DFT results

| Crystal | Space group | Theory | Remark | Mixing energy relative to In₅P₂Sb₃ and Ga₅P₂Sb₃ in the Imm2 structure [meV/atom] |
|---|---|---|---|---|
| ordered In₀.₄Ga₀.₆P₀.₄Sb₀.₆ | #44 | DFT-LDA | doubtful: it includes the strain energy of another functional's geometry | -6.224 |
| ordered In₀.₈Ga₀.₂P₀.₄Sb₀.₆ | #8 | SCAN | doubtful: it includes the strain energy of another functional's geometry | 19.15 |